Calculated properties

formula & system & theory & remark & result \\
\hline
atomic N adsorbed on α-cristobalite SiO2(101) with 4.9 single silanols per nm² & coverage of 0.61 × 10¹⁴ cm⁻² & rev-vdW-DF2//r2SCAN+rVV10 & the same calculation in r2SCAN+rVV10 missed its lab check; at best metastable, as a reacted form is lower in r2SCAN+rVV10; a bond of the surface opens & adsorption energy (negative if bound) -0.64 eV; adsorption energy (against half a free N2 molecule) 4.51 eV \\
Si2H6 adsorbed on Mo(111) & - & r2SCAN+rVV10//rev-vdW-DF2 & the same calculation in rev-vdW-DF2 missed its lab check; some starts fell apart, so it may be short-lived & adsorption energy (negative if bound) -2.30 eV; formation energy (against SiH4(g) and H2(g)) -2.18 eV \\
atomic N adsorbed on hydroxylated monoclinic HfO2(-111), with 2.3 terminal OH and 2.3 bridging OH per nm² & coverage of 0.76 × 10¹⁴ cm⁻² & RPBE-D3//r2SCAN+rVV10 & not checked against measurements; a bond of the surface opens & adsorption energy (negative if bound) -1.80 eV; adsorption energy (against half a free N2 molecule) 3.26 eV \\
GeH$_4$ on Si(100)-(2×1) with each dimer atom capped by a single F & molecular adsorption, coverage 0.85 nm⁻² & ωB97M-V//r2SCAN+rVV10 & not checked against measurements & adsorption energy (negative if bound) -0.28 eV \\
trisilylamine adsorbed on amorphous InGaZnO4 with 6.9 OH per nm² & molecular adsorption, coverage 0.86 nm⁻² & r2SCAN+rVV10 & not checked against measurements; one small patch, and a learned potential made the glass; the surface is metastable, as it has a lower form; at best metastable, as a reacted form is lower in r2SCAN+rVV10 & adsorption energy (negative if bound) -0.88 eV \\
SiMe3(NHSiMe3) adsorbed on bare monoclinic ZrO2(-111) & molecular adsorption, coverage 0.75 nm⁻² & ωB97M-V//r2SCAN+rVV10 & not checked against measurements; at best metastable, as a reacted form is lower in r2SCAN+rVV10 & adsorption energy (negative if bound) -1.54 eV \\
adsorbed HCl on bare Ru(0001) & molecular adsorption, coverage 0.99 nm⁻² & r2SCAN+rVV10 & this method missed its lab check; at best metastable, as a reacted form is lower in r2SCAN+rVV10 & adsorption energy (negative if bound) -0.46 eV \\
EtSH adsorbed on fluorinated α-Al2O3(0001), with 15.3 bridging F per nm² & coverage 0.73 per nm², intact & r2SCAN+rVV10 & not checked against measurements & adsorption energy (negative if bound) -0.28 eV \\